r²SCAN gives orthorhombic Ca2Rh4Sn3 (Cmce) a bare intraband plasma frequency ħω_p of 2.63 eV, a lowest of the three principal unscreened plasma energies of 2.55 eV, an energy of the lowest-lying plasmon of 12.81 eV, a plasmonic figure of merit −ε′/ε″ at 633 nm of 0.36, an α_s (opaque sample) of 40 % and a visible light transmission (VLT) through a 10 nm film of 30 %.
r2SCAN+rVV10 predicts that TlICl5 (C2/c) has an average QTAIM atomic volume of Tl of 23.5 Å3, an average QTAIM atomic volume of I of 27.7 Å3 and an average QTAIM atomic volume of Cl of 31.3 Å3.
r2SCAN+rVV10 predicts that tetragonal In4SbTe3 (I4/mmm) has a Re ε_r at 633 nm wavelength of 10 and an ε_2 at 633 nm of 18.
r²SCAN gives orthorhombic Er2(SO4)3 (Pbcn) an electron effective mass of 0.70 m_e.
r²SCAN predicts that rhombohedral Cr2CAs (R-3m) has a Fermi-level density of states of 0.29 per eV per atom.
r²SCAN gives orthorhombic LiCaAs (Pnma) an elastic stiffness C11 of 109 GPa, an elastic stiffness C12 of 20.7 GPa, an elastic stiffness C13 of 16.6 GPa, an elastic stiffness C22 of 111 GPa, an elastic stiffness C23 of 38.8 GPa and an elastic stiffness C33 of 58.4 GPa.
r2SCAN shifted to the HSE06 gap predicts that ullmannite-type IrSbSe has a long-wavelength refractive index of 3.82, an optical dielectric constant of 14.6, a RI at 589 nm of 4.85, an absorption threshold for vertical transitions at α = 1 μm⁻¹ of 2.07 eV, a computed absorption onset relative to the band gap of 0.16 eV and an absorption threshold for vertical transitions at α = 10 μm⁻¹ of 2.21 eV.
r²SCAN predicts that tetragonal HfGa (I41/amd) (remark: metallic, and in good metals electrons carry most of the heat) has a K/G of 1.53, a speed of longitudinal sound waves of 4.73 km/s, a transverse sound velocity of 2.79 km/s, an average acoustic velocity of 3.09 km/s, a Debye temperature (Θ_D) of 349 K and a lower limit of lattice thermal conductivity of 0.82 W m⁻¹ K⁻¹.
r²SCAN predicts that tetragonal Y2Ni4IrAs3 (P-4m2) has an Y 4d projected DOS at the Fermi level (states/eV per Y atom) of 0.60, a Ni 3d projected DOS at the Fermi level (states/eV per Ni atom) of 0.86, an Ir 5d projected DOS at the Fermi level (states/eV per Ir atom) of 1.35, an As 4s projected DOS at the Fermi level (states/eV per As atom) of 0.033 and an As 4p projected DOS at the Fermi level (states/eV per As atom) of 0.39.
HSE gives rhombohedral CmBN2 (R-3c) a computed E_g (direct) of 3.40 eV and a computed electronic band gap E_g with SOC included of 3.17 eV.
r²SCAN predicts that WFeP (Pnma) has a V_zz(W) of -14.2 ×10²¹ V/m², an asymmetry parameter η of the W EFG tensor of 0.12, a V_zz(Fe) of -1.06 ×10²¹ V/m², an asymmetry parameter η of the Fe EFG tensor of 0.22, a V_zz(P) of 0.98 ×10²¹ V/m² and an asymmetry parameter η of the P EFG tensor of 0.60.
r2SCAN+rVV10 gives monoclinic CsNaCuAs (P21/m) a computed E_g (direct) of 1.01 eV.